Computed values

Q: What does RS-DDH give for LaBaO2Br in I4mm, #107 (on the lattice of LaPbO2Br)?
A: The calculated bandgap is 5.2 eV.

Q: What does PET-MAD-S 1.6 (machine-learned potential) give for InAlB2P4 in P3m1, #156?
A: The minimum optical phonon frequency ω_min at the Γ point (imaginary modes negative) is 52.83 cm⁻¹.

Task: estimate the GGA-PBEsol result for Au2Ag2Ga in P4/mbm (remark: doubtful: two programs disagree under PBEsol).
Answer: refractive index at 193 nm 1.226

Task: estimate the GGA-PBEsol result for Pb2Sn4BeCdTe8 in Fmmm, #69.
Answer: average volume per atom 30 Å³ per atom

Q: What does GGA-PBEsol give for ZnCuHf2O6 in R3?
A: The DOS near EF (about ±0.2 eV) is 0.425 states/eV per atom, the spin polarization P close to the Fermi level is -99.96 % and the largest atomic spin magnetic moment is 0.620 μ_B.

Q: What does SevenNet-0 (machine-learned potential) give for Lu2Si2Se7 in C2/m, #12?
A: The incompressibility is 44 GPa.

Task: estimate the GGA-PBEsol result for ScCoC2 (scandium cobalt carbide) in Amm2, #38 (remark: doubtful).
Answer: mean magnitude of the group velocity on the Fermi surface 2.417 10⁵ m/s

Q: What does PET-OMat-S (machine-learned potential) give for NbCo4Al intermetallic in F-43m, #216?
A: The E_form is -0.2 eV/atom.

Task: estimate the HSE06 result for Li3TaNb2Co3Al3 in Cc.
Answer: calculated bandgap 0.5 eV

Q: What does GGA-PBEsol give for MgAu2SnSe4 in I-4?
A: The average volume per atom is 27 Å³ per atom.

Q: What does SevenNet-l3i5 (machine-learned potential) give for Zr2CrAg intermetallic in P4/mmm, #123 (-2% biaxial strain in the (001) plane)?
A: The average volume per atom is 18 Å³ per atom.

Q: What does HSE06+D3(BJ) give for Ag2IrBr6 (silver iridium bromide) in R-3, #148?
A: The calculated bandgap is 0.0 eV.

Task: estimate the HSE06 result for AuSbO2 in R-3m, #166.
Answer: average volume per atom 17 Å³ per atom

Task: estimate the rVV10 result for YHCl2 in P6_3/mmc, #194 (-0.5% uniaxial strain along [1-100]).
Answer: average volume per atom 20 Å³ per atom

Q: What does AK13 give for InGa2Al3As6 (indium gallium aluminum arsenide) in P3m1, #156 (+0.8% uniaxial strain along [11-20])?
A: The CBM effective mass is 0.21 m0.

Q: What does HSE06 give for BaSrPBr in R3m, #160?
A: The calculated minimum direct energy gap is 2.225 eV.

Q: What does GGA-PBEsol give for Al2BN2Sb in P3m1?
A: The DOS near EF (about ±0.4 eV) is 0.116 states/eV per atom.

Task: estimate the HSE06+D3(BJ) result for C5FeO5 in C2/c, #15 (at 4.5 GPa).
Answer: calculated bandgap 4.7 eV

Task: estimate the r²SCAN result for NaLiZnTe2 in P3m1 (+3% biaxial strain in the (0001) plane, other dimensions held).
Answer: CBM effective mass 0.14 m0

Q: What does r2SCAN-L give for Te in Pm-3m, #221 (at 1.5 GPa)?
A: The DOS near EF (about ±0.2 eV) is 0.567 states/eV per atom and the mean magnitude of the group velocity on the Fermi surface is 15.45 10⁵ m/s.

Task: estimate the PBEsol+DMFT result for Ti2Ta5 intermetallic in R-3m, #166 (+1% uniaxial strain along [11-20]).
Answer: maximum PM-phase persistent d-shell moment 0.270 μ_B, largest instantaneous d-shell magnetic moment 1.627 μ_B and mass enhancement factor 1.097

Q: What does MS2 give for Ag2ZnSiTe4 in I-42m, #121 (remark: doubtful: it includes the strain energy of another functional's geometry)?
A: The E_form is -0.1 eV/atom.

Q: What does TASK give for Au2GeSe3 in Cc?
A: The hole effective mass (harmonic mean over directions) is 0.801 m0.

Q: What does r²SCAN give for Y3SiN in Cmcm (+1% biaxial strain in the (001) plane, other dimensions held)?
A: The DOS near EF (about ±0.2 eV) is 0.804 states/eV per atom, the strain energy is 2.497 meV/atom and the average in-plane normal stress (+ tensile, − compressive) is 1.964 GPa.